Crystal, Space group, Case, Method, Remark, Result
Hg₃Sb, Fm3̄m, -, PBEsol, -, cell volume per atom 24 Å³/atom
Ni₂Al, P3̄m1, (112̄0) in-plane biaxial strain of +1%, MEAM (force field), doubtful: this method may have relaxed the cell to another structure than the given one, strain-induced change in total energy 2.062 meV/atom; mean in-plane normal stress in the tension-positive convention 2.697 GPa
VPtS₄, P2/m, under 2 GPa pressure, PBE, -, net magnetic moment μ 0.2 μ_B/atom
VRuN, I4̄m2, -, r2SCAN, -, formation energy per atom -0.4 eV/atom
Cu₂ZnO₄, I4₁/amd, (100) in-plane biaxial strain of -0.5%, MACE-MPA-0+D3(BJ) (machine-learned potential), -, cell volume per atom 11 Å³/atom
HfZrVN₃, Imm2, -, SevenNet-l3i5 (machine-learned potential), without LO-TO splitting, highest-frequency Γ mode without LO–TO splitting 536 cm⁻¹
rock-salt AgCl, Fm3̄m, (111) in-plane biaxial strain of +2.4%, PBEsol, -, lowest ω_opt(Γ) (< 0 if imaginary) 99.15 cm⁻¹
HfCo₂Si, P4/mmm, "+1% uniaxial deformation along [110], cell otherwise fixed", PBEsol, -, D(E) averaged from about 0.2 eV below to about 0.2 eV above E_F 0.732 states/eV per atom; strain-induced change in total energy 1.102 meV/atom; uniaxial normal stress (compression negative) 2.859 GPa
MnSiCO, Cm, (001) in-plane biaxial strain of -1.5%, PBE, -, net magnetic moment μ 0.0 μ_B/atom
AlBNP, Cm, "+1% uniaxial deformation along [001], cell otherwise fixed", r2SCAN, -, strain-induced change in total energy 1.020 meV/atom; uniaxial normal stress (compression negative) 2.860 GPa
FeIrNi₂, Pmm2, under 3 GPa pressure, PBE, -, spin polarization P close to the Fermi level -1.25 %; maximum spin magnetic moment on a single atom 2.901 Bohr magnetons
Ta₂NbGe₃, P3̄m1, -, PET-OMat-S (machine-learned potential), -, cell volume per atom 18 Å³/atom